Simulation summary

Calculations on the reaction Ru(dmbd)(CO)3* → Ru(CH3C(CH2)C(CH2)CH2)(CO)3* + H* on Ru(10-15) precovered with 11.8 H per nm² (1.69 nm² cell, dmbd: 2,3-dimethylbutadiene) with harmonic transition-state theory on r2SCAN+rVV10//rev-vdW-DF2 (remark: the same calculation in rev-vdW-DF2 missed its lab check on clean surfaces' barriers; an adsorbed state may be short-lived; it may split as it lands; may be too fast, as any rise to the separated fragments isn't counted) yield a lg(k<sub>fwd</sub>/s⁻¹) at 200 °C of -3.6, a lg(k<sub>fwd</sub>/s⁻¹) at 300 °C of -0.9 and a lg(k<sub>fwd</sub>/s⁻¹) at 400 °C of 1.0.
With harmonic transition-state theory on r2SCAN+rVV10//rev-vdW-DF2, we obtain for CHCHCCCH* dissociation into C<sub>2</sub>H<sub>2</sub>* and CHCC* on the Co/Si-terminated CoSi<sub>2</sub>(110) surface (remark: the same calculation in rev-vdW-DF2 missed its lab check on barriers; the surface itself rearranges) a lg(k<sub>fwd</sub>/s⁻¹) at 200 °C of -0.5, a lg(k<sub>fwd</sub>/s⁻¹) at 300 °C of 2.0 and a lg(k<sub>fwd</sub>/s⁻¹) at 400 °C of 3.7.
Calculations on the reaction SiI* + H* → HI* + Si* on Si/Ti-terminated Ti5Si3(0001) with harmonic transition-state theory on optB88-vdW//rev-vdW-DF2 (remark: the same calculation in rev-vdW-DF2 missed its lab check on barriers; the program warned about an electronic state; a much lower path may exist; the path's real top is probably higher; only an estimate, as no saddle converged) yield a lg(k<sub>f</sub>/s⁻¹) at 200 °C, site-normalised, unit coverages of -13.3, a lg(k<sub>f</sub>/s⁻¹) at 300 °C, site-normalised, unit coverages of -8.5, a lg(k<sub>f</sub>/s⁻¹) at 400 °C, site-normalised, unit coverages of -5.1 and a log10 of the reverse reaction rate per site in s⁻¹ at unit coverages and 300 °C of 9.2.
Calculations on the reaction CpH* → (Cp)* + H* on Al-terminated D023-ZrAl3(110) with harmonic transition-state theory on optB88-vdW//rev-vdW-DF2 (remark: the same calculation in rev-vdW-DF2 missed its lab check on barriers) yield a lg(k<sub>fwd</sub>/s⁻¹) at 200 °C of 4.6, a lg(k<sub>fwd</sub>/s⁻¹) at 300 °C of 6.1, a lg(k<sub>fwd</sub>/s⁻¹) at 400 °C of 7.2, a log10 of the reverse reaction rate per site in s⁻¹ at unit coverages and 300 °C of 2.7 and a common logarithm of the reaction probability per molecule striking the surface from the gas at 300 °C of -0.9.
Calculations on the reaction Ru(CO)4* → Ru(CO)3* + CO* on Al-terminated RuAl(100) precovered with 1.9 CH3CH(CH2)CH3 per nm² (1.07 nm² cell) with harmonic transition-state theory on rev-vdW-DF2 (remark: this method missed its lab check on clean surfaces' barriers; an adsorbed state may be short-lived; it may split as it lands; may be too fast, as any rise to the separated fragments isn't counted) yield a lg(k<sub>fwd</sub>/s⁻¹) at 200 °C of 12.9, a lg(k<sub>fwd</sub>/s⁻¹) at 300 °C of 12.8 and a lg(k<sub>fwd</sub>/s⁻¹) at 400 °C of 12.8.
With harmonic transition-state theory on RPBE//rev-vdW-DF2, we obtain for the dissociation of adsorbed CH<sub>3</sub>CH<sub>2</sub>OH into adsorbed CH<sub>2</sub>CH<sub>2</sub>OH and H on PF<sub>3</sub>-precovered Mo(110) (3.6 PF<sub>3</sub> per nm²) (1.12 nm² cell) a lg(k<sub>fwd</sub>/s⁻¹) at 200 °C of 1.5, a lg(k<sub>fwd</sub>/s⁻¹) at 300 °C of 3.3, a lg(k<sub>fwd</sub>/s⁻¹) at 400 °C of 4.7 and a log10 of the reverse reaction rate per site in s⁻¹ at unit coverages and 300 °C of 1.9.
With harmonic transition-state theory on rev-vdW-DF2, we obtain for the reaction AlH3(N(CH3)3)* → AlH2(N(CH3)3)* + H* on Al/Ni-terminated NiAl(110) precovered with 3.2 PF3 per nm² (0.94 nm² cell) (remark: this method missed its lab check on clean surfaces' barriers; may be too fast, as any rise to the separated fragments isn't counted) a lg(k<sub>fwd</sub>/s⁻¹) at 200 °C of 13.0, a lg(k<sub>fwd</sub>/s⁻¹) at 300 °C of 13.0, a lg(k<sub>fwd</sub>/s⁻¹) at 400 °C of 13.0 and a log10 of the probability of reaction per impinging gas molecule at 300 °C, provided the layer does not block it of 0.0.
With harmonic transition-state theory on RPBE//rev-vdW-DF2, we obtain for the reaction Al(N(CH3)2)3* → Al(N(CH3)2)2* + N(CH3)2* on Al-terminated θ-CuAl2(001) precovered with 2.2 acac per nm² (1.83 nm² cell, acac: acetylacetonate) (remark: the surface itself rearranges; the layer rearranges into a higher form than its reference, and a lower one may exist; the layer has a lower arrangement that the search missed; may be too fast, as any rise to the separated fragments isn't counted; the reactant is unbound in this method, so this means little) a lg(k<sub>fwd</sub>/s⁻¹) at 200 °C of 3.7, a lg(k<sub>fwd</sub>/s⁻¹) at 300 °C of 5.3 and a lg(k<sub>fwd</sub>/s⁻¹) at 400 °C of 6.5.
Calculations on Al(CH<sub>3</sub>)<sub>3</sub>F(a) → Al(CH<sub>3</sub>)<sub>3</sub>(a) + F(a) on the Pt(111) facet with harmonic transition-state theory on rev-vdW-DF2 (remark: this method missed its lab check on barriers; a bond is so stretched that an adsorbate may be little more than its pieces) yield a lg(k<sub>fwd</sub>/s⁻¹) at 200 °C of -4.5, a lg(k<sub>fwd</sub>/s⁻¹) at 300 °C of -1.5 and a lg(k<sub>fwd</sub>/s⁻¹) at 400 °C of 0.6.
Calculations on the reaction Ir(acac)3* → Ir(CH<sub>3</sub>C(O)CC(CH<sub>3</sub>)O)(acac)2* + H* on Ir(211) predosed with 5.5 O per nm² (1.82 nm² cell, acac: acetylacetonate) with harmonic transition-state theory on r2SCAN+rVV10//rev-vdW-DF2 (remark: the same calculation in rev-vdW-DF2 missed its lab check on clean surfaces' barriers; the layer rearranges into a higher form than its reference, and a lower one may exist; the search may have missed a lower arrangement of the layer; may be too fast, as any rise to the separated fragments isn't counted) yield a lg(k<sub>fwd</sub>/s⁻¹) at 200 °C of 1.9, a lg(k<sub>fwd</sub>/s⁻¹) at 300 °C of 3.9 and a lg(k<sub>fwd</sub>/s⁻¹) at 400 °C of 5.3.
With harmonic transition-state theory on r2SCAN+rVV10//rev-vdW-DF2, we obtain for dissociation of adsorbed Ir(CO) into adsorbed Ir and adsorbed CO on Al/Ir-terminated IrAl(110) precovered with 6.8 Al(CH<sub>3</sub>)/nm² (1.02 nm² cell) (remark: the same calculation in rev-vdW-DF2 missed its lab check on clean surfaces' barriers; the barrier may be too high, as the path starts above the reactants' lowest state) a lg(k<sub>fwd</sub>/s⁻¹) at 200 °C of -20.2, a lg(k<sub>fwd</sub>/s⁻¹) at 300 °C of -14.5 and a lg(k<sub>fwd</sub>/s⁻¹) at 400 °C of -10.5.
With harmonic transition-state theory on RPBE//rev-vdW-DF2, we obtain for the elementary step CH<sub>3</sub>OH(ad) → CH<sub>2</sub>OH(ad) + H(ad) on acac-modified Rh(211) (ligand density 1.7 nm⁻²) (1.78 nm² cell, acac: acetylacetonate) (remark: the barrier may be too high, as the path starts above the reactants' lowest state) a lg(k<sub>fwd</sub>/s⁻¹) at 200 °C of 6.6, a lg(k<sub>fwd</sub>/s⁻¹) at 300 °C of 7.8, a lg(k<sub>fwd</sub>/s⁻¹) at 400 °C of 8.6 and a log10 of the reverse reaction rate per site in s⁻¹ at unit coverages and 300 °C of 8.1.